{"compound": "Rb2CaCl4", "space_group": "I4/mmm", "method": "r²SCAN", "lowest q = 0 optical phonon frequency ν_opt (minus sign if imaginary) [cm^-1]": 25.09, "mean electronic dielectric constant ε∞": 2.364, "long-wavelength index of refraction (isotropic average)": 1.538, "birefringence Δn (ne − no)": 0.000}
{"compound": "Ga4NAs3", "space_group": "Amm2", "system": "with the lattice vectors of Al4NAs3", "method": "GGA-PBEsol", "lowest q = 0 optical phonon frequency ν_opt (minus sign if imaginary) [cm^-1]": 48.81}
{"compound": "Zn4OTe3", "space_group": "P-43m", "system": "biaxially strained by +1.5% in the (001) plane", "method": "PET-OMAD-S (machine-learned potential)", "lowest q = 0 optical phonon frequency ν_opt (minus sign if imaginary) [cm^-1]": 62.43}
{"compound": "HfZrS2Te2", "space_group": "Cm", "system": "biaxially strained by -1% in the (100) plane", "method": "r2SCAN+D3(BJ)", "lowest q = 0 optical phonon frequency ν_opt (minus sign if imaginary) [cm^-1]": 64.92}
{"compound": "Zn4SeTe3", "space_group": "P4/mmm", "method": "HISS", "lowest q = 0 optical phonon frequency ν_opt (minus sign if imaginary) [cm^-1]": -102.8}
{"compound": "AlB5P5As", "space_group": "Pm", "system": "uniaxially strained by +1% along [010]", "method": "r²SCAN", "lowest q = 0 optical phonon frequency ν_opt (minus sign if imaginary) [cm^-1]": 72.90}
{"compound": "Mg3Sc2Fe", "space_group": "P4/mmm", "method": "r²SCAN", "lowest q = 0 optical phonon frequency ν_opt (minus sign if imaginary) [cm^-1]": 106.4}
{"compound": "YAu2Si2", "space_group": "I4/mmm", "method": "PET-MAD-S 1.6 (machine-learned potential)", "lowest q = 0 optical phonon frequency ν_opt (minus sign if imaginary) [cm^-1]": 36.86}
{"compound": "BaCuGe3", "space_group": "I4mm", "system": "with the lattice vectors of BaAuGe3", "method": "r²SCAN", "lowest q = 0 optical phonon frequency ν_opt (minus sign if imaginary) [cm^-1]": 89.07}
{"compound": "V5Si", "space_group": "R-3m", "method": "HISS", "remark": "doubtful: the cells may differ in a second way, such as a distortion that only some of them made, so their differences needn't come from the stated change", "lowest q = 0 optical phonon frequency ν_opt (minus sign if imaginary) [cm^-1]": -41.93}
{"compound": "BaPtCdSn2", "space_group": "Imm2", "method": "GGA-PBEsol", "lowest q = 0 optical phonon frequency ν_opt (minus sign if imaginary) [cm^-1]": 43.01}
{"compound": "La3Mg2Ga", "space_group": "P-3m1", "system": "with the lattice vectors of La3In2Ga", "method": "GGA-PBEsol", "lowest q = 0 optical phonon frequency ν_opt (minus sign if imaginary) [cm^-1]": 52.99}
{"compound": "HfZr2Co3Zn3In3", "space_group": "Imm2", "method": "GGA-PBEsol", "lowest q = 0 optical phonon frequency ν_opt (minus sign if imaginary) [cm^-1]": 47.24}
{"compound": "MgPbSn2Te4", "space_group": "P2/m", "system": "biaxially strained by +4.5% in the (001) plane", "method": "PET-MAD-S 1.6 (machine-learned potential)", "lowest q = 0 optical phonon frequency ν_opt (minus sign if imaginary) [cm^-1]": -44.49}
{"compound": "YSn2N3", "space_group": "P-3m1", "method": "r²SCAN", "lowest q = 0 optical phonon frequency ν_opt (minus sign if imaginary) [cm^-1]": -545.2}
{"compound": "Ga3NAs2", "space_group": "P3m1", "method": "r²SCAN", "lowest q = 0 optical phonon frequency ν_opt (minus sign if imaginary) [cm^-1]": 58.04}
{"compound": "cubic Laves phase NbCo2", "method": "HSE12s", "lowest q = 0 optical phonon frequency ν_opt (minus sign if imaginary) [cm^-1]": 91.83}
{"compound": "InGa5P3As3", "space_group": "P3m1", "method": "GGA-PBEsol", "lowest q = 0 optical phonon frequency ν_opt (minus sign if imaginary) [cm^-1]": 35.63}
{"compound": "Sc3CoIn2", "space_group": "P4/mmm", "system": "+2.4% biaxial strain in the (110) plane, other dimensions held", "method": "GGA-PBEsol", "lowest q = 0 optical phonon frequency ν_opt (minus sign if imaginary) [cm^-1]": 66.40}
{"compound": "Cs5K3S2Se2", "space_group": "Cm", "system": "+1.2% uniaxial strain along [100]", "method": "r²SCAN", "lowest q = 0 optical phonon frequency ν_opt (minus sign if imaginary) [cm^-1]": 33.34, "mean electronic dielectric constant ε∞": 3.208, "long-wavelength index of refraction (isotropic average)": 1.791}
{"compound": "Ga4NAs2Sb", "space_group": "I-42m", "system": "under 1 GPa pressure", "method": "MACE-MPA-0 (machine-learned potential)", "lowest q = 0 optical phonon frequency ν_opt (minus sign if imaginary) [cm^-1]": 73.78}
{"compound": "SrSnSO6", "space_group": "P312", "method": "GGA-PBEsol", "lowest q = 0 optical phonon frequency ν_opt (minus sign if imaginary) [cm^-1]": 123.6, "mean electronic dielectric constant ε∞": 3.542, "long-wavelength index of refraction (isotropic average)": 1.882, "birefringence Δn (ne − no)": -0.195}
{"compound": "NaLi2BiBr6", "space_group": "R-3", "method": "r2SCAN+D3(BJ)-ATM", "lowest q = 0 optical phonon frequency ν_opt (minus sign if imaginary) [cm^-1]": 47.07, "mean electronic dielectric constant ε∞": 3.621, "long-wavelength index of refraction (isotropic average)": 1.903, "birefringence Δn (ne − no)": -0.164}
{"compound": "Sr2AgZn", "space_group": "P4/mmm", "method": "GGA-PBEsol", "lowest q = 0 optical phonon frequency ν_opt (minus sign if imaginary) [cm^-1]": 64.15, "ρph(300 K) in the ab plane [μΩ cm]": 23.91, "e-ph resistivity at 300 K (I ∥ c) [μΩ cm]": 22.84, "dimensionless electron–phonon coupling λel-ph": 0.494, "300 K electron mean free path [nm]": 5.607}
{"compound": "Au2ZnSnSeTe3", "space_group": "Cm", "method": "GGA-PBEsol", "lowest q = 0 optical phonon frequency ν_opt (minus sign if imaginary) [cm^-1]": 18.84}
{"compound": "Cd4SSe3", "space_group": "Pmn21", "system": "at 6 GPa", "method": "Stillinger-Weber (force field)", "lowest q = 0 optical phonon frequency ν_opt (minus sign if imaginary) [cm^-1]": 79.17}
{"compound": "BaMgSi3", "space_group": "I-4m2", "method": "PET-OMAD-S (machine-learned potential)", "remark": "doubtful: it relaxed to a cell whose proportions differ from the given one's by over 8%", "lowest q = 0 optical phonon frequency ν_opt (minus sign if imaginary) [cm^-1]": 105.7}
{"compound": "MnP-type tungsten phosphide", "space_group": "Pnma", "system": "biaxially strained by +2% in the (010) plane", "method": "HSE06", "lowest q = 0 optical phonon frequency ν_opt (minus sign if imaginary) [cm^-1]": 117.1}
{"compound": "SnCSi", "space_group": "P-3m1", "method": "r²SCAN", "lowest q = 0 optical phonon frequency ν_opt (minus sign if imaginary) [cm^-1]": 76.30}
{"compound": "Pb6CdSe7", "space_group": "I4/mmm", "method": "r²SCAN", "lowest q = 0 optical phonon frequency ν_opt (minus sign if imaginary) [cm^-1]": -52.64}
{"compound": "In3Al2SbAs4", "space_group": "R3m", "method": "r²SCAN", "lowest q = 0 optical phonon frequency ν_opt (minus sign if imaginary) [cm^-1]": 29.87, "direction-averaged lattice contribution to the thermal conductivity at 300 K [W m-1 K-1]": 10.62, "basal-plane (⊥ c) lattice thermal conductivity at T = 300 K [W m-1 K-1]": 13.14, "lattice thermal conductivity (κxx + κyy + κzz)/3 at 300 K with one isotope per element [W m-1 K-1]": 10.64}
{"compound": "TiV2Ga3", "space_group": "Cmmm", "system": "uniaxially strained by -2.4% along [010]", "method": "r²SCAN", "lowest q = 0 optical phonon frequency ν_opt (minus sign if imaginary) [cm^-1]": 171.1}